Calculated properties

PBEsol predicts that Si: the Si(001) surface with 1 C, 1 O and 1 H added, structure cce3fd has an energy relative to the initial configuration of -0.42 eV.